Crystal & Space group & Case & Theory & Calculated band gap [eV] & measured \\
\hline
hexagonal MoN2Zr & P-6m2 & -2% isotropic strain within the (10-10) plane & PBE & 0.00 & - \\
hexagonal LiMg7 & P-6m2 & -1% isotropic strain within the (0001) plane & PBE+D4 & 0.00 & - \\
Na2CO3 & C2/m & +2% biaxial strain in the (010) plane, other dimensions held & r²SCAN & 4.69 & - \\
monoclinic CdO2Sn & P21/m & under 6 GPa & HSE06@PBE & 0.70 & - \\
Ga3AlAs4 & Amm2 & - & HSE06@PBE & 1.10 & Ga0.75Al0.25As (alloy, F-43m): band gap = 1.81 eV (film, 300 K, direct, reflectivity) \\
trigonal Cu3Mg & P-3m1 & under 2 GPa & PBE & 0.00 & - \\
orthorhombic AlGa3N2Sb2 & Cmm2 & - & LDA & 0.00 & - \\
β-N4Si3 & - & (0001) in-plane biaxial strain of +1%, no out-of-plane cell relaxation & HSE06@PBE & 5.87 & unstrained N4Si3 (c (cubic), Fd-3m): band gap = 4.8 eV \\
half-Heusler AsCoZr & - & - & HSE06 & 1.88 & - \\
WTiC & Pna21 & - & r²SCAN & 0.00 & - \\
Sn4Ge3Si5 & Cm & +2% biaxial strain in the (010) plane & revPBE & 0.00 & - \\
InGaS2 & - & sheet, on the lattice of InGaSe2 & HSEsol & 1.72 & - \\
rock-salt MgSe & Fm-3m & - & HSE06@PBE & 2.73 & MgSe (zinc blende, F-43m): band gap = 4.05 eV (300 K) \\
tetragonal GaLaO4Sr & I4mm & -0.5% isotropic strain within the (100) plane & HSE06@PBE & 5.23 & - \\
cubic Al2O4Zn & Fd-3m & at the lattice parameters of ZnGa2O4 & PBE & 3.09 & - \\
trigonal LaY & P3m1 & - & PBE & 0.00 & LaY (phase not stated): band gap = 0 eV (a metal, no gap) \\